Relaxed structures from a DFT study of the aqueous cleavage of the Si-H bond of Si(SiH3)2(OH)-H (a cluster model of silicon) by NH2O⁻; 3 further explicit waters

They can include metastable forms and fragments. Learned potentials proposed many of the starting structures.

The reactants' complex (16 H, 1 N, 5 O and 3 Si atoms, charge -1, singlet), relaxed in B3LYP-D4 in a continuum of water:
25
pbc="F F F"
O 0.138 0.12 0.457
Si -1.11 0.921 1.103
Si -3.161 -0.219 0.831
Si -1.386 3.066 0.153
H -0.958 1.144 2.58
O -0.194 -2.358 -0.282
N 1.045 -2.854 -0.788
O 3.168 -1.033 -1.105
O 2.509 -0.326 1.638
O 1.518 1.222 -1.489
H -0.025 -1.399 -0.014
H -3.149 -1.571 1.459
H -3.488 -0.409 -0.611
H -4.288 0.544 1.442
H -1.657 2.983 -1.311
H -0.181 3.926 0.328
H -2.537 3.786 0.773
H 0.824 -3.283 -1.692
H 1.313 -3.631 -0.174
H 2.425 -1.69 -1.001
H 2.699 -0.205 -1.35
H 2.974 -0.594 0.82
H 1.595 -0.13 1.294
H 0.942 0.821 -0.766
H 0.984 1.169 -2.295

The products' complex (16 H, 1 N, 5 O and 3 Si atoms, charge -1, singlet), relaxed in B3LYP-D4 in a continuum of water:
25
pbc="F F F"
O 0.993 -0.458 0.648
Si 0.365 0.15 -0.689
Si -1.941 0.675 -0.477
Si 1.536 2.033 -1.505
H -0.377 2.707 1.969
O 0.509 -0.862 -2.052
N -0.226 -2.1 -1.979
O 2.884 0.906 1.893
O -1.8 -2.968 0.256
O -0.475 -1.711 2.394
H 2.16 0.394 1.422
H -2.143 2.145 -0.637
H -2.778 0.018 -1.522
H -2.51 0.307 0.849
H 2.971 1.734 -1.776
H 0.942 2.548 -2.772
H 1.493 3.148 -0.519
H -1.258 -2.628 -0.497
H 0.481 -2.831 -2.104
H -0.134 2.004 2.131
H 2.445 1.71 2.208
H -0.793 -2.116 -2.832
H -1.387 -2.564 1.052
H -1.056 -1.052 2.801
H 0.095 -1.19 1.737

An intermediate (16 H, 1 N, 5 O and 3 Si atoms, charge -1, singlet), relaxed in B3LYP-D4 in a continuum of water:
25
pbc="F F F"
O 2.219 -2.263 1.065
Si 0.926 -1.076 0.681
Si 1.883 0.647 1.986
Si 1.462 -1.102 -1.624
H -0.068 -1.982 1.335
O -0.587 0.025 0.213
N -1.518 0.276 1.261
O -3.749 1.09 -0.188
O -2.154 -0.666 -1.896
O -0.119 2.443 -0.924
H 3.11 -2.011 0.777
H 1.066 1.888 2.135
H 2.224 0.198 3.369
H 3.178 1.069 1.371
H 1.041 -2.389 -2.254
H 0.895 -0.013 -2.47
H 2.945 -1.038 -1.788
H -1.059 0.894 1.941
H -1.665 -0.617 1.75
H -3.487 0.581 -0.979
H -3.002 0.872 0.437
H -1.796 -0.205 -2.669
H -1.542 -0.425 -1.15
H -0.277 1.549 -0.524
H 0.073 2.256 -1.855
